Simulation summary

When Sc2CH2 in P-3m1, no. 164 (+0.5% equibiaxial strain in (0001)) is calculated with DFT (PBEsol), the density of states within about 0.2 eV of the Fermi level is 0.146 states/eV per atom, the energy relative to the unstrained cell is 0.481 meV/atom and the mean in-plane stress, positive in tension is 1.429 GPa. When YTa2Ni2 in I4/mmm is calculated with r2SCAN+rVV10, the calculated band gap is 0.00 eV. When MgGeP2O8 in C2/m, no. 12 (+1% [001] uniaxial strain) is calculated with r2SCAN meta-GGA, the lowest optical phonon at the zone centre (negative if imaginary) is 147.9 cm⁻¹, the mean electronic relative permittivity is 2.896 and the long-wavelength refractive index (mean over directions) is 1.702. We ran rVV10 on radium gallium bromide (RaGa2Br6) in R3, no. 146 and found that its volume is 36.0 Å³/atom. When CsVOBr2Cl2 in C2 is calculated with r2SCAN meta-GGA (remark: doubtful: the cell and its end members may not have kept one structure), the energy of mixing from CsVOCl4 and CsVOBr4 in the C2 structure is -0.131 meV/atom. When Tl3PS3 in R3m, no. 160 is calculated with DFT (PBEsol), the bulk modulus is 26 GPa. We ran HSE06 hybrid DFT on AlB3N4 in P-43m, no. 215 (-3% [111] uniaxial strain) and found that its calculated band gap is 4.81 eV. When La2Co4SbAs3 in Amm2, no. 38 is calculated with DFT-LDA (remark: doubtful: it includes the strain energy of another functional's geometry), the energy of mixing from LaCo2As2 and LaCo2Sb2 in the I4/mmm structure is 9.159 meV/atom.